First-principles data

Compound	Symmetry	Functional	Formation enthalpy [eV per atom]	measured
CoV2Se4	#12	r2SCAN	-0.79	-
KCu4Se4	#65	r²SCAN+rVV10	-0.41	-
C3NI	#11	r²SCAN+D4	0.85	-
RbTaF6	#225	r2SCAN	-3.51	-
Li3MgIr2Sb2	I-42d	PBE	-0.43	-
CaCdZn	#187	PBEsol	-0.28	-
Sr3Bi2Fe2O9	#12	r²SCAN+U	-2.15	-
TlCuAu4S3	Ibam	r²SCAN+rVV10	-0.14	-
CuBe2AlSe4	#82	r²SCANh	-0.88	-
RhSbO4	#109	r²SCANh	-1.34	-
Rb2Fe4O7	#12	r²SCAN+U	-1.66	-
MnI2·2H2O	#44	r²SCAN+rVV10	-0.97	MnI2(H2O)2 (phase not stated): formation enthalpy = -201.4 kcal/mol (298 K)
K2AgF4	#64	PBE	-2.08	-
Fe5InO9	#150	r2SCAN	-1.67	-
KInSe2	I4/mcm	r²SCAN+rVV10	-1.11	-
hexagonal PuH3	#194	r2SCAN	-0.59	PuH3 (phase not stated): formation enthalpy = -33 kcal/mol (298 K)